First-principles data

[r2SCAN+rVV10] a-HfO₂ with an OH site density of 6.7 sites/nm², reaction O-H* + Y(MeCp)3 → O-Y(MeCp)2* + MeCpH (Y(MeCp)3 = tris(methylcyclopentadienyl)yttrium) at a full inhibitor layer of aniline (bound by aniline + OH* → C6H6N* + H2O; 4.2 per nm²), 1.19 nm² cell (remark: not checked against measurements; a surface atom is drawn up, over an unknown barrier; from a constrained structure, not a true saddle; one patch of a glass that a learned potential made): energy of the transition state with respect to the separated reactants = 2.54 eV, reaction barrier from the adsorbed state = 3.41 eV, change in transition-state energy on inhibition, inhibited minus uninhibited, most favourable site on each surface = 3.52 eV
[transition-state theory on r2SCAN+rVV10] clean Ru(0001), reaction C4H7O2* + H2 → nPrCOOH + H* at a full inhibitor layer of butanoic acid (bound by nPrCOOH → C4H7O2* + ½ H2; 6.3 per nm²), 1.57 nm² cell, gas at 10 Pa (remark: this method missed its lab check on layers' densities and losses): base-10 logarithm of the per-site net rate in s⁻¹ at 150 °C, assuming no competing reactions = -10.9, base-10 logarithm of the per-site net rate in s⁻¹ at 250 °C, assuming no competing reactions = -6.9, base-10 logarithm of the per-site net rate in s⁻¹ at 350 °C, assuming no competing reactions = -4.2, base-10 logarithm of the per-site net rate in s⁻¹ at 450 °C, assuming no competing reactions = -2.3
[transition-state theory on rev-vdW-DF2//r2SCAN+rVV10] bare C54 TiSi₂(001) surface, reaction C4H12NSi* → CH3* + C3H9NSi* at a full inhibitor layer of bis(dimethylamino)dimethylsilane (bound by SiMe2(NMe2)2 → SiC4H12N* + C2H6N*; 1.3 per nm²), 1.57 nm² cell (remark: r2SCAN+rVV10 missed its lab check on layers' densities and losses; the products may lie far above their lowest places; the slab has a lower form; with estimated vibrations): log kb (base 10, backward reaction, s⁻¹) at 250 °C = 8.4
[transition-state theory on rev-vdW-DF2//r2SCAN+rVV10] Si0.5Ge0.5(100), with OH on each dimer's Si and H on its Ge, on alternate sides of the row, reaction O-[C3H9Si]* + HfCl4 → O-HfCl3* + [C3H9Si]Cl at a full inhibitor layer of (dimethylamino)trimethylsilane (bound by SiMe3(NMe2) + H* → SiC3H9* + C2H7N; 3.3 per nm²), 1.22 nm² cell, gas at 10 Pa (remark: not checked against measurements; a higher saddle may lie on the way; one random arrangement of the alloy; with estimated vibrations): base-10 logarithm of the per-site net rate in s⁻¹ at 150 °C, assuming no competing reactions = -29.2, base-10 logarithm of the per-site net rate in s⁻¹ at 250 °C, assuming no competing reactions = -23.7, base-10 logarithm of the per-site net rate in s⁻¹ at 350 °C, assuming no competing reactions = -20.0
[transition-state theory on r2SCAN+rVV10] wz-CoO(0001) with 5.7 bridging OH nm⁻², as a model of the native oxide on cobalt, tricarbonyl(trimethylenemethane)ruthenium adsorbed on a full inhibitor layer of aniline (bound by aniline + OH* → C6H6N* + H2O; 3.6 per nm²), less one molecule per cell,, 1.40 nm² cell, gas at 10 Pa (remark: not checked against measurements; with estimated vibrations): log10 θeq of the intact molecule at 250 °C, neglecting reactions = -7.8
[transition-state theory on optB88-vdW//r2SCAN+rVV10 (no better than guessing on published processes)] Ge(100)-(2×1):H with one H per dimer atom versus amorphous SiO₂ with 4.1 OH nm⁻², initial uptake of Mo(CO)6 with no inhibitor, precursor at 10 Pa (remark: r2SCAN+rVV10 missed its lab check on sticking probabilities; first steps on ideal surfaces, not a film's selectivity; one patch of a glass that a learned potential made; the slab has a lower form; this approach missed its lab check on selectivity): log10 relative uptake rate (H-terminated Ge vs. SiO₂, 150 °C) = -6.0, log10 relative uptake rate (H-terminated Ge vs. SiO₂, 250 °C) = -4.6, log10 relative uptake rate (H-terminated Ge vs. SiO₂, 350 °C) = -3.6
[transition-state theory on optB88-vdW//r2SCAN+rVV10] clean W(110), reaction [C6H5N]H* + Ta(NtBu)(NMe2)3 → [C6H5N]Ta(NtBu)(NMe2)2* + HNMe2 (Ta(NtBu)(NMe2)3 = (tert-butylimido)tris(dimethylamido)tantalum) at a full inhibitor layer of aniline (bound by aniline → C6H6N* + ½ H2; 2.7 per nm²), less one molecule per cell,, 1.48 nm² cell, gas at 10 Pa (remark: not checked against measurements; from a constrained structure, not a true saddle; its electronic state is in doubt; with estimated vibrations): base-10 logarithm of the per-site net rate in s⁻¹ at 150 °C, assuming no competing reactions = 0.5, base-10 logarithm of the per-site net rate in s⁻¹ at 250 °C, assuming no competing reactions = -0.9, base-10 logarithm of the per-site net rate in s⁻¹ at 350 °C, assuming no competing reactions = -1.8
[r2SCAN+rVV10] bare TiC(100), reaction HfCp(NMe2)3 → Hf(NMe2)3* + C5H5* (HfCp(NMe2)3 = (cyclopentadienyl)tris(dimethylamido)hafnium), 1.21 nm² cell (remark: a structure isn't fully relaxed; the saddle covers only part of the step): Bader net atomic charge of the reacting Hf at the saddle point = 2.29 e